Simulation summary

[r2SCAN+SOC] BaHfSe3 [Cmcm, orthorhombic], H(i)× center, 30-atom cell, from the pure elements (remark: doubtful: it includes the strain energy of another functional's geometry): formation energy = 1.0 eV
[MACE-MPA-0 (machine-learned potential)] SrBi2O6 [P63/mcm, hexagonal], V(O)× center, 36-atom cell, from the pure elements: formation energy = 1.5 eV
[HSE06] La2NiAg [P21/m, monoclinic], La(i)× center, 32-atom cell, from the pure elements (remark: doubtful: it includes the strain energy of another functional's geometry): formation energy = 1.7 eV
[PET-OMat-S (machine-learned potential)] CuSbSnS4 [Imma, orthorhombic], S(i)× center, 28-atom cell, from the pure elements: formation energy = 1.0 eV